- m-HfO2, (Ba_Hf–V_O) defect complex, ground-state configuration in each charge state: DFT-HSE06 (remark: not checked against measurements) change in formation energy at a hydrostatic volume change of -1.5% (charge -2, Fermi level at the valence band top) 270 meV, change in formation energy at a hydrostatic volume change of +1.5% (charge -2, Fermi level at the valence band top) -267 meV, change in formation energy at -2% biaxial strain in the (001) plane (charge -2, Fermi level at the valence band top) 771 meV, change in formation energy at +2% biaxial strain in the (001) plane (charge -2, Fermi level at the valence band top) -698 meV, change in formation energy at -1% strain under uniaxial stress along [100] (charge -2, Fermi level at the valence band top) 133 meV, change in formation energy at +1% strain under uniaxial stress along [100] (charge -2, Fermi level at the valence band top) -150 meV